Computed values

With PET-MAD-S 1.6+D3(BJ) (machine-learned potential), we obtain for Cu2CaSiS3Se in Cm a Voigt–Reuss–Hill shear modulus of 17.00 GPa, a Young's modulus E in the Hill approximation of 46.88 GPa, a Voigt-Reuss-Hill Poisson ratio ν_VRH of 0.379, a longitudinal sound velocity v_l (polycrystalline) of 4.738 km/s, a polycrystalline transverse sound velocity of 2.092 km/s and a Debye characteristic temperature from elastic data of 259.9 K.

Calculations on K2 Na2 Se1 Te1 in No. 99 with PBEsol yield a Voigt–Reuss–Hill shear modulus of 10.97 GPa, a Young's modulus E in the Hill approximation of 27.75 GPa, a C11 of 37.02 GPa, a C12 of 6.12 GPa and a C13 of 14.46 GPa.

With PET-OMAD-S (machine-learned potential), we obtain for Hg1 S3 Te3 Zn5 in No. 156 a Voigt–Reuss–Hill shear modulus of 22.29 GPa, a Young's modulus E in the Hill approximation of 58.87 GPa, a C11 of 81.74 GPa, a C12 of 39.55 GPa, a C13 of 34.93 GPa and a C33 of 113.8 GPa.

Calculations on B1 Br2 Ca2 O3 Rb1 in No. 155 with PBEsol yield a Voigt–Reuss–Hill shear modulus of 5.19 GPa, a Young's modulus E in the Hill approximation of 14.42 GPa, a C11 of 43.53 GPa, a C12 of 19.77 GPa and a C13 of 14.28 GPa.

Calculations on ZnO (zinc oxide) in No. 216 with PBEsol yield a Voigt–Reuss–Hill shear modulus of 38.79 GPa, a Young's modulus E in the Hill approximation of 107.0 GPa, a C11 of 172.1 GPa, a C12 of 134.7 GPa and a C44 of 62.96 GPa. In experiments on ZnO (P63mc), the Young's modulus is 124 GPa (298 K). In experiments on ZnO (wurtzite, P63mc), the shear modulus is 45.55 GPa (single crystal, 293 K, Hill average from single-crystal constants, ultrasonic pulse).

Calculations on GdLuCo2Si2 in Imma with MACE-MPA-0 (machine-learned potential) yield a Voigt–Reuss–Hill shear modulus of 56.24 GPa, a Young's modulus E in the Hill approximation of 144.1 GPa, a highest Γ-point phonon frequency of the simulation cell of 330.4 cm-1, a Voigt-Reuss-Hill Poisson ratio ν_VRH of 0.281, a longitudinal sound velocity v_l (polycrystalline) of 4.775 km/s and a polycrystalline transverse sound velocity of 2.637 km/s.

Calculations on Ge1 Hf1 O4 in No. 141 with PET-OMat-S (machine-learned potential) yield a Voigt–Reuss–Hill shear modulus of 86.94 GPa, a Young's modulus E in the Hill approximation of 228.0 GPa, a C11 of 354.5 GPa, a C12 of 78.47 GPa, a C13 of 134.5 GPa and a C33 of 429.5 GPa.

Calculations on Ge1 S3 Se1 Sn1 in No. 6 with rVV10 yield a Voigt–Reuss–Hill shear modulus of 19.87 GPa, a Young's modulus E in the Hill approximation of 50.75 GPa and a Voigt-Reuss-Hill Poisson ratio ν_VRH of 0.277.